First-principles data

- Ga3AlP4 (space group P-43m, No. 215), B(P) center, an ordered alloy: r2SCAN (remark: the spin is unsure) N_unpaired (q = 0) 2, N_unpaired (q = -1) 1, N_unpaired (q = -2) 0.0, on-site magnetic moment of B in the 0 charge state, integrated over the PAW sphere 0.40 Bohr magnetons, on-site magnetic moment of B in the -1 charge state, integrated over the PAW sphere 0.21 Bohr magnetons
- GaAlSb2 (space group P-4m2), Co on Ga's site, an ordered alloy: r²SCAN+rVV10 N_unpaired (q = 0) 2, N_unpaired (q = -1) 3, on-site magnetic moment of Co in the 0 charge state, integrated over the PAW sphere 1.99 Bohr magnetons, on-site magnetic moment of Co in the -1 charge state, integrated over the PAW sphere 2.15 Bohr magnetons
- InAlP2 (space group P-4m2, No. 115), vanadium at the Al position: r2SCAN N_unpaired (q = +1) 1, N_unpaired (q = 0) 2, N_unpaired (q = -1) 3, on-site magnetic moment of V in the +1 charge state, integrated over the PAW sphere 1.23 Bohr magnetons, on-site magnetic moment of V in the 0 charge state, integrated over the PAW sphere 1.86 Bohr magnetons, on-site magnetic moment of V in the -1 charge state, integrated over the PAW sphere 2.35 Bohr magnetons
- HfZrO4 (space group P21, No. 4), Re(Hf) center, an ordered alloy: r2SCAN (remark: the spin is unsure) N_unpaired (q = +3) 0.0, N_unpaired (q = +2) 1, N_unpaired (q = +1) 2, N_unpaired (q = 0) 3, N_unpaired (q = -1) 2, N_unpaired (q = -3) 0.0
- Al8SbAs7 (space group F-43m, No. 216), O(Sb) center, an ordered alloy: r2SCAN N_unpaired (q = +1) 0.0, N_unpaired (q = 0) 1, N_unpaired (q = -1) 0.0